Calculated properties

In experiments on Au (fcc, Fm-3m), the mean surface energy is 1.4 J/m² (solid surface tension). At the DFT-PBE level, a (1 1 1)-oriented surface of fcc Au (9.4-Å-thick slab) (remark: doubtful: it includes the strain energy of another functional's geometry) shows a surface energy of 0.66 J/m2.
At the EAM (force field) level, a (0 0 1)-oriented surface of Al₂Cu (C2/m, no. 12) (9.0-Å-thick slab) shows a surface energy of 1.11 J/m2.
According to DFT-PBE, the (001) surface of Ni3In2Bi2 (C2/m) (5.2 Å film) has a surface energy of 0.64 J/m2.
At the DFT (r2SCAN) level, the (110) surface of VGeSi (F222) (6.1 Å film) (remark: doubtful: it includes the strain energy of another functional's geometry) shows a surface energy of 1.51 J/m2.
At the DFT (LDA) level, a (0 0 1)-oriented surface of HfP (Fm-3m, no. 225) (15.7-Å-thick slab) (remark: doubtful: it includes the strain energy of another functional's geometry) shows a surface energy of 1.11 J/m2.
According to DFT-PBEsol, a (1 0 0)-oriented surface of N₃NbTi₂ (C2/m, no. 12) (19.4-Å-thick slab) (remark: doubtful: it includes the strain energy of another functional's geometry) has a surface energy of 1.53 J/m2.
At the DFT (r2SCAN) level, a (1 1 0)-oriented surface of rutile HfO₂ (P4₂/mnm, no. 136) (10.4-Å-thick slab) shows a surface energy of 1.37 J/m2.
At the PBE+D4 level, a (0 1 0)-oriented surface of Al₂As₂InP (Cm, no. 8) (4.1-Å-thick slab) (remark: doubtful: it includes the strain energy of another functional's geometry) shows a surface energy of 0.76 J/m2.
Measurements on Bi (phase not stated) find a mean surface energy of 0.55 J/m² (523 K). According to DFT-PBEsol, a (11-20)-oriented surface of Bi-I (13.7-Å-thick slab) (remark: doubtful: it includes the strain energy of another functional's geometry) has a surface energy of 0.48 J/m2.
At the DFT-PBEsol level, a (1 1 0)-oriented surface of L1₀-ordered AgAu (4.1-Å-thick slab) (remark: doubtful: it includes the strain energy of another functional's geometry) shows a surface energy of 1.45 J/m2.
At the DFT-PBEsol level, a (1 1 0)-oriented surface of Mo₄Nb₃ (C2/m, no. 12) (13.1-Å-thick slab) shows a surface energy of 3.08 J/m2.
According to DFT (LDA), a (11-20)-oriented surface of MoN₂V (P6₃/mmc, no. 194) (4.2-Å-thick slab) has a surface energy of 3.20 J/m2.
At the DFT-PBEsol level, a (1 0 0)-oriented surface of C11b MoSi₂ (4.8-Å-thick slab) shows a surface energy of 2.87 J/m2.
According to SevenNet-0+D3(BJ) (machine-learned potential), a (10-10)-oriented surface of wurtzite BP (13.9-Å-thick slab) has a surface energy of 1.57 J/m2.
According to vdW-DF-C09, a (1 0 0)-oriented surface of NRuW (P4/nmm, no. 129) (5.7-Å-thick slab) (remark: doubtful: it includes the strain energy of another functional's geometry) has a surface energy of 3.07 J/m2.
At the DFT (r2SCAN) level, a (0 0 1)-oriented surface of MgO₃Ti (C2/m, no. 12) (6.4-Å-thick slab) shows a surface energy of 0.65 J/m2.